Et2S adsorbed on α-cristobalite SiO2(101) with 4.9 single silanols per nm², coverage 0.61 per nm², intact; r2SCAN+rVV10 (remark: this method missed its lab check); E_ads (negative for stable adsorption): -0.75 eV
H-passivated Si(100)-2×1 with each dimer atom bonded to one H, inhibitor layer of 3-hexyne (bound by hexyne + H* → C6H11*), 1.18 nm² cell; ωB97M-V//r2SCAN+rVV10 (remark: r2SCAN+rVV10 missed its lab check on layers' densities and losses; this layer may not form); areal density at saturation (limit: no sites left, or further molecules bound more than 0.5 eV less strongly than the first): 3.4 molecules per nm²
cubic InP (space group F-43m), Sn replacing P at the coherent twin interface with (111) twin plane, a rotation twin, charge -1, relative to its site in the bulk on the polar fault's lower-energy side; HSE06 on r2SCAN geometries (VASP) (remark: not checked against measurements; uncertain by about 0.005 eV from the potential step across the fault); segregation energy in a hexagonally stacked layer 1.3 Å from the fault centre towards the cation face: 0.012 eV; relative energy of the site in a cubic-stacked layer 2.1 Å from the fault centre towards the anion-terminated face: 0.005 eV
neutral Fe atom interacting with a neutral Ge atom in vacuum, lowest electronic state found, spin-unrestricted; scalar-relativistic r2SCAN; net unpaired electron count at an internuclear distance of 0.25 Å: 2; net unpaired electron count at an internuclear distance of 0.3 Å: 2; net unpaired electron count at an internuclear distance of 0.35 Å: 0.00; net unpaired electron count at an internuclear distance of 0.4 Å: 0.00; net unpaired electron count at an internuclear distance of 0.45 Å: 0.00; net unpaired electron count at an internuclear distance of 0.5 Å: 0.00